crystal  symmetry  case  measured  functional  remark  result
ZrSiO4  I41/amd  Sb substituting for Si, 1 in 6  undoped ZrSiO4 (body-centred tetragonal, I41/amd): band gap = 6.5 eV (approximate)  HSE  doubtful: the cell isn't fully relaxed  theoretical widest gap in the density of states around EF 3.166 eV; theoretical E_LUMO − E_HOMO 0.826 eV; net magnetic moment of the simulation cell (spin only) 1 Bohr magnetons; max. atomic spin moment ms 0.138 Bohr magnetons
In7P2As2Sb3  P1  -  -  r²SCAN  -  a-axis lattice constant 4.419 Å; b lattice parameter 9.834 Å; c-axis lattice parameter 10.81 Å
NiAs-type titanium(II) sulfide  -  In-for-Ti substitution (In_{Ti}), 1/18 substitution  -  r2SCAN+SOC  -  electronic density of states near the Fermi level (within about 0.4 eV) 0.590 states/eV per atom
Ge1 Sb3 Sc1 Te7  P3m1  Bi-for-Te substitution (Bi_{Te}) (site 6 of 7), 1/28 substitution  -  HSE  -  theoretical widest gap in the density of states around EF 0.414 eV; theoretical E_LUMO − E_HOMO 0.000 eV
Sc3HfC2S2  P3m1  neutral Hf-on-S antisite (next to 3 Hf and 3 Sc), 32-atom cell  -  r²SCAN  -  mean outward relaxation of the nearest neighbours around the defect 0.109 Å; max. displacement of host atoms 0.147 Å
Ca6 N1 S1 Sn2  Fm-3m  Na-for-Ca substitution (Na_{Ca}), 1/18 substitution  -  r²SCAN  -  substitution energy 1.60 eV
Ca1 Cu1 Pd1 Zn1  R3m  -  -  HSE  -  theoretical band gap 0.00 eV
Au1 Ba2 Mg1  -  (110) thin film, around 8 Å in thickness, indices relative to the ordered structure's axes  -  HSE  -  theoretical band gap 0.00 eV